Calculated properties

[DFT (PBE)] CuPt-ordered Ga2PAs(11-20) surface, 4.0 Å film: surface formation energy = 0.48 J m-2
[DFT (PBEsol)] MnReGe2 in P21, (001) surface, 14.4 Å film: work function = 4.63 eV
[HSEsol] RbCuTe in P4/nmm: calculated VBM–CBM gap = 1.43 eV
[GFN1-xTB (tight binding)] Si2Ge5C in P3m1, neutral carbon vacancy (VC), 32-atom cell: mean density of states in a window of roughly ±0.4 eV centred on E_F = 0.247 states/eV per atom
[PBE0@PBE] β-carborundum(110) surface, 12.3 Å film, hydrogen-capped: valence band maximum below the vacuum level = 6.05 eV
[PBE+D3(BJ)] In6Se5S in Cm (remark: without LO-TO splitting): maximum zone-center phonon frequency (no LO-TO splitting) = 267 cm-1
[DFT (PBEsol)] CuPt-ordered InGaP2 in R3m: calculated VBM–CBM gap = 0.66 eV; vs observed: band gap = 1.8 eV (CuPt-ordered, 298 K, approximate, spontaneously ordered sample)
[DFT (PBEsol)] m-zirconium(IV) oxide(001) surface, 7.8 Å film: mean NN distance = 1.994 Å, vertical distance between the film's topmost and bottommost nuclei = 7.194 Å, separation of the closest pair of atoms = 1.968 Å